1. N-transfer step from adsorbed NHN to the Ru(10-15) surface, NHN* → NH* + N*: RPBE//rev-vdW-DF2 (remark: not checked against measurements) reaction energy for separately adsorbed reactants and products -1.35 eV
2. the reaction N2H4* → NH2NH* + H* on Mo(110) precovered with 2.3 (Cp) per nm², 1.75 nm² cell: rev-vdW-DF2 (remark: not checked against measurements) reaction energy for separately adsorbed reactants and products -1.44 eV